DFT results

r2SCAN with HSE06 band edges gives a native Ca interstitial (Ca_i) in parawollastonite (CaSiO3) (P2_1/c) (in the growth regime where the defect forms most readily) (remark: further charges may be stable) a formation energy with Fermi level in mid gap of 0.51 eV.
r2SCAN with HSE06 band edges predicts that Cl replacing O (Cl_O) in TiGeO4 (Cmmm) (4h site at (0.2, 0, 0.5), under the most favorable growth conditions for the defect) (remark: further charges may be stable) has a formation energy with Fermi level in mid gap of 1.67 eV.
r2SCAN+U gives wolframite-type MoMnO4 a rms displacement at 298 K (Mn, a) of 0.079 Å, a rms displacement at 298 K (Mn, b) of 0.089 Å, a rms displacement at 298 K (Mn, c) of 0.078 Å, a rms displacement at 298 K (Mo, a) of 0.076 Å, a rms displacement at 298 K (Mo, b) of 0.066 Å and a rms displacement at 298 K (Mo, c) of 0.059 Å.
DFT (r2SCAN) gives Sr2AgIrO6 (P-1) a Neel temperature of 103 K and a fastest magnon speed of 16 km/s.
HSE06 with spin–orbit coupling gives free holes in cubic perovskite ZnAgF3 a highest power factor over relaxation time (300 K) of 52 ×10¹⁰ W/(m K² s), a highest power factor over relaxation time (600 K) of 58 ×10¹⁰ W/(m K² s) and a highest power factor over relaxation time (900 K) of 56 ×10¹⁰ W/(m K² s).
r2SCAN with spin–orbit coupling gives V2MoCo9 (R3m) a magnetic anisotropy constant of -0.12 MJ/m³ and a magnetic anisotropy energy of -0.0086 meV per magnetic atom.
DFT (r2SCAN) gives F replacing O neighboring H at an interstitial site (F_O–H_i) in alpha-quartz GeO2 a metastable transition level above valence band (+2/+1) of 2.87 eV and a metastable transition level above valence band (+1/0) of 2.15 eV.
r2SCAN+U shifted to the HSE06 gap predicts that MnKHP3O10 (P-1) has an onset of direct absorption at 10 per μm of 6.42 eV.
r2SCAN+rVV10 gives K6OCl3 (R-3c) a volume of 30.6 Å³ per atom.
DFT (r2SCAN) predicts that the 197Au Mössbauer resonance in Ga3AuHf2 (Cm) has a quadrupole splitting (Au) of 1.67 mm/s, a field gradient Vzz (Au) of 15.2 ×10²¹ V/m² and a field gradient's asymmetry (Au) of 0.45.
r2SCAN with HSE06 band edges predicts that Zr on the Ti site (Zr_Ti) in ordered Zr0.5Ti0.5O2 (P2/c) (in the growth regime where the defect forms most readily) has a formation energy with Fermi level at valence band top (charge 0) of 0.68 eV.
r2SCAN+rVV10 gives Au(001) on RhSi(110) (FeSi structure) a contact angle of 17 degrees.
DFT (r2SCAN) gives PuTb2Ca3N6 (C2/m) (remark: 4f levels left out) a formation energy with spin-orbit coupling of -1.524 eV/atom.
DFT (r2SCAN) predicts that GaPtPd6 (P4/mmm) has a field gradient Vzz (Pt) of -7.52 ×10²¹ V/m² and a field gradient's asymmetry (Pt) of 0.00.
r2SCAN+rVV10 gives nickel oxide (100) with a tantalum nitride (11-20) [P-62m] overlayer an interface dipole of 0.38 eV.
r2SCAN+rVV10 gives Bi2Ca5As (Pnma) a net magnetic moment of 0.00 μB per atom.
r2SCAN with spin–orbit coupling gives K5CuSb2 (R-3m) (remark: The undoped crystal's own electrons and holes change the coefficient by 10 μV/K or more up to 10¹⁸ per cm³ at 900 K, and the second set's often at heavier doping and lower temperature too. Those values hang on the gap, and on giving electrons and holes the same relaxation time. r2SCAN usually makes a gap too narrow. HSE06 gives these bands a gap of 1.34 eV) a undoped conductivity over relaxation time (a, 600 K) of 3.1e-05 ×10¹⁸ per Ω m s and a undoped conductivity over relaxation time (c, 600 K) of 3.5e-05 ×10¹⁸ per Ω m s.
DFT (r2SCAN) gives Ni4VTi5 (Pmma) an energy above hull of 28 meV/atom, a states at Fermi level of 0.89 per eV per atom and an unenhanced Sommerfeld coefficient of 21.0 mJ/(mol K²).
HSE06 with spin–orbit coupling gives conduction-band electrons in HfSiSe (P4/nmm) a Seebeck coefficient at 300 K (doping 1e+21 per cm³) of 0 μV/K.
DFT (r2SCAN) predicts that Mn2VTa3 (P4/mmm) (remark: The state that began with all its spins parallel has moments of quite other sizes, and lies 4.7 meV per spin above this order in r2SCAN, which is far less than in the model. So its spins don't follow the model, and none of these values can be relied on) has a Curie Weiss temperature of -133 K.
DFT (r2SCAN) gives GaLa5Ge2 (I4/mcm) an electrons per atom (filled shells, Ga 4p) of 2.3, a band centre from the Fermi level (filled shells, Ga 4p) of -1.10 eV, an electrons per atom (filled shells, Ge 4s) of 1.3, a band centre from the Fermi level (filled shells, Ge 4s) of -8.03 eV, an electrons per atom (filled shells, Ge 4p) of 2.8 and a band centre from the Fermi level (filled shells, Ge 4p) of -1.99 eV.
DFT (r2SCAN) gives non-crystalline Ge6Te83Se11 (at.%) a static dielectric constant of 27.639.
hybrid DFT (HSE06) gives Zr6BCl14 (Cmce) a theoretical band gap of 0.60 eV.
DFT (r2SCAN) predicts that GaIr3Sc2 (P6_3/mmc) has a quadrupole coupling size (Ir) of 568 MHz and a highest NQR line (Ir) of 310 MHz.